Calculated properties

formula & system & theory & remark & adsorption energy of the reacted state relative to the gas-phase molecule (negative if exothermic) [eV] \\
\hline
PF5 on hydroxylated α-Al2O3(0001) with 15.3 bridging OH per nm² & coverage 0.73 per nm², reacted: split into POHF4 (with OH from the surface, unbound) and F (on Al), 1 P-F bond opened & ωB97M-V//r2SCAN+rVV10 & not checked against measurements; other products may be lower & -1.68 \\
HBr adsorbed on hydroxylated hexagonal La2O3(0001) with 10.0 OH per nm² & coverage 0.83 per nm², reacted: split into Br (on La) and H (on O), 1 Br-H bond opened & RPBE-D3//r2SCAN+rVV10 & not checked against measurements; one of several forms of this termination; the surface is metastable, as it has a lower form; other products may be lower & -2.21 \\